{"formula": "wurtzite GaN", "sg": "P63mc", "case": "+2.25% shear strain between [11-20] and [1-100]", "xc": "GGA-PBEsol", "minimum optical phonon frequency ω_min at the Γ point (imaginary modes negative) [cm^-1]": 135.2, "orientation-averaged phonon thermal conductivity at 300 K [W/(m·K)]": 216.3, "lattice thermal conductivity κ⊥ (normal to c) at 300 K [W/(m·K)]": 220.0, "c-axis κ_lat at 300 K [W/(m·K)]": 208.9, "κl,avg (300 K, no isotope scattering) [W/(m·K)]": 295.5, "lab value": "GaN (P63mc): thermal conductivity = 2 W/(cm K) (single crystal, 1e+18 carriers per cm³, in the basal plane, 298 K, n-type, laser flash); unstrained GaN (P63mc): thermal conductivity = 2 W/(cm K) (approximate), thermal conductivity = 200 W/(m K) (along c)"}